## TiAu4 (I4/m), Ta substitutional on Ti (TaTi), doped with 16.7% tantalum
optB88-vdW results
remark: doubtful
average DOS within approximately ±0.4 eV of the Fermi level: 0.529 states/eV per atom

## NaCl-type caesium chloride
HSE06@PBE results
calculated largest gap near EF: 6.169 eV
calculated energy of the lowest unoccupied state relative to the highest occupied state: 6.169 eV
lab value: CsCl (Pm-3m): band gap 8.1 eV

## B2 IrAl (Pm-3m), neutral antisite Ir on the Al sublattice (IrAl), 32-atom host supercell, Al-rich regime
DFT (PBE) results
remark: doubtful: it includes the strain energy of another functional's geometry
formation energy: 5.65 eV

## CoNiGeSi(010) surface (Pmc21), thickness t = 5.8 Å
DFT (PBEsol) results
WF: 4.42 eV

## ScZnInO4(11-20) surface (R3m), thickness t = 6.9 Å
DFT (PBE) results
avg. NN distance rNN: 1.998 Å
vertical distance between the film's topmost and bottommost nuclei: 5.305 Å
shortest interatomic distance: 1.902 Å

## TaMoS2Se2 (P3m1), Nb substitutional on Ta (NbTa), 1 in every 4 substituted
DFT-LDA results
remark: doubtful: it includes the strain energy of another functional's geometry
substitution energy E_sub: -0.19 eV

## CdMnBr2Cl2, atomically thin sheet
DFT (PBEsol) results
remark: doubtful
average electron effective mass: 0.81 m₀

## MnP-type platinum monosilicide(010) surface, thickness t = 9.0 Å
DFT (PBEsol) results
average DOS within approximately ±0.2 eV of the Fermi level: 0.362 states/eV per atom

## K2Na3Cl5(100) surface (I4/mmm), thickness t = 6.3 Å
DFT (PBEsol) results
avg. NN distance rNN: 2.828 Å
vertical distance between the film's topmost and bottommost nuclei: 4.363 Å
shortest interatomic distance: 2.741 Å

## Ti3Cr2N5 (C2/m)
WC results
remark: doubtful: the k-mesh, or the interpolation on it, may be too coarse
average DOS within approximately ±0.4 eV of the Fermi level: 0.419 states/eV per atom

## SnGe4 (Cm), neutral Ge vacancy (site 5 of 5), 30-atom cell
DFT (PBE) results
average DOS within approximately ±0.4 eV of the Fermi level: 0.269 states/eV per atom

## Al2Ga2P2AsSb(010) surface (Cm), thickness t = 8.0 Å
DFT (PBEsol) results
avg. NN distance rNN: 2.391 Å
vertical distance between the film's topmost and bottommost nuclei: 7.119 Å
shortest interatomic distance: 2.326 Å

## InGaSe2 (P-3m1)
HSE06 hybrid DFT results
calculated bandgap: 1.24 eV

## SnGeSTe (R3m), Bi substitutional on Ge (BiGe), 1 in every 7 substituted
rev-vdW-DF2 results
substitution energy E_sub: 0.52 eV

## Si4H, atomically thin sheet, Cl substituted for the outermost H atoms
SCAN results
E_vac − E_VBM: 6.03 eV

## PtHg2GaPb2 (R-3m), Al substituting for Pt, 1 in 4
r2SCAN+rVV10 results
remark: doubtful: it includes the strain energy of another functional's geometry
substitution energy E_sub: 1.18 eV

## NbWSi4 (P-1)
DFT (PBEsol) results
elastic Debye temperature θD: 633.9 K

## TiMoN2 (Pmm2), neutral missing Ti atom (VTi), 32-atom simulation cell, with respect to the elemental phases
PET-OMAD-S (machine-learned potential) results
formation energy: 4.23 eV

## In4Ga3BAl2Sb10 (C2)
r2SCAN meta-GGA results
mass density: 5.372 g/cm^3
avg. NN distance rNN: 2.621 Å
unit cell dimension a: 6.220 Å
b: 31.20 Å
c-axis lattice parameter: 6.216 Å
cell angle beta (conventional cell): 90.00 degrees

## Li5Mg (P-62m), (10-10) surface, 9.1 Å film
RPBE results
average DOS within approximately ±0.2 eV of the Fermi level: 0.532 states/eV per atom

## TiNiAl2(100) surface (I4/mmm), thickness t = 6.5 Å
r2SCAN meta-GGA results
remark: doubtful: it includes the strain energy of another functional's geometry
surface energy: 1.48 J/m2

## SrCaTi2O6 (Fm-3m)
PBEsol+U results
compression modulus: 180 GPa

## WSeTe (P63mc), sheet, 2 layers
HSEsol results
remark: doubtful
E_vac − E_CBM: 3.16 eV

## Sr2PdO3, (001) slab, ≈13 Å thick, Sr → Pb substitution at the outermost Sr sites
DFT (PBEsol) results
avg. NN distance rNN: 2.169 Å
thickness between the outermost atoms: 10.33 Å
first-neighbor distance from a substitutional site to the film's host atoms: 2.544 Å